Calculated properties

When MoNb₂Hf₂C₅ (R3̄m, No. 166) (constrained to the Ta₂Nb₂MoC₅ lattice) is calculated with r²SCAN+rVV10, the density of states within about 0.2 eV of the Fermi energy is 0.285 states/eV per atom.
When ordered Mg₀.₁₂₅Cd₀.₂₅Zn₀.₆₂₅S (P3m1, No. 156) is calculated with SevenNet-0 (machine-learned potential) (remark: without LO-TO splitting), the highest-frequency Γ mode without LO–TO splitting is 333 1/cm.